Computed values

Calculations on Pb7ZnTe8 (Pmmm) with PET-OMAD-S (machine-learned potential) yield a volume per atom of 32 Å3/atom.

Calculations on Ti2VSn (P4/mmm) (on the lattice of Ti2TaSn) with DFT-PBEsol yield a room-temperature resistivity of 65 micro-ohm cm.

Calculations on CaAuAl (P-62m) with DFT-PBEsol (remark: without LO-TO splitting) yield an ω_max(Γ) of 287 cm-1.

With DFT-PBEsol, we obtain for ZrMo2CN2 (I4mm) (on the lattice of ZrNb2CN2) a ρλ figure of merit for c-axis transport of 64.51 10⁻¹⁶ Ω m².